compound, case, functional, remark, bond length Ru-O [Å], shortest bond length Ru-Ru [Å], longest bond length Ru-Ru [Å], bond length Ru-Br (to the adsorbate) [Å]
"Ru(0001), with a quarter layer of O in hcp hollows (2×2)", "surface Ru atom (bonded to O and 9 Ru, and to Br of the adsorbate; 1.1 Å below the adsorbate-free surface's top heavy atom; one of 5 alike) beside reacted Br2 (split into 2 × Br (on Ru)), coverage 0.99 per nm²", r2SCAN+rVV10, other products may be lower, 2.02, 2.59, 2.83, 2.60